DFT results

Calculations on an extra In atom in organosilicate glass (SiCOH) with one methyl group to each Si (Fermi level at mid-gap) with PBEsol on r2SCAN geometries (remark: not checked against measurements; the glass is a bond-switching model) yield a charge state with the lowest formation energy of 1 e.

With r2SCAN+rVV10 on r2SCAN geometries, we obtain for an interstitial In atom in Si-rich hydrogenated amorphous silicon nitride (a-SiN:H) containing 13 at.% H (Fermi level at mid-gap) (remark: not checked against measurements; the glass is a bond-switching model) a charge state with the lowest formation energy of 1 e.

Calculations on Si-site Fe impurity at the 30-degree Shockley partial dislocation in Si (space group #227) (Burgers vector 1/6⟨112⟩, line along ⟨110⟩, glide plane (111), core structure: glide set, with its core atoms paired along the line, one defect per 15.4 Å of line) with HSE06 on r2SCAN geometries (remark: not checked against measurements) yield a ground-state charge of the core-segregated defect with EF at the middle of the band gap of -1 e, a thermodynamically stable defect charge state in bulk, midgap Fermi level of -1 e, a Fermi level above the bulk VBM at which the defect at the core changes between charge states 0 and -1 of 0.48 eV, a charge transition level ε(+1/0) in the bulk, relative to the VBM of 0.11 eV and a charge transition level ε(0/-1) in the bulk, relative to the VBM of 0.40 eV.

Calculations on a single In interstitial in amorphous SiOₓ, x = 1.5 (Fermi level at mid-gap) with r2SCAN meta-GGA (remark: not checked against measurements; the glass is a bond-switching model) yield a charge state with the lowest formation energy of 1 e.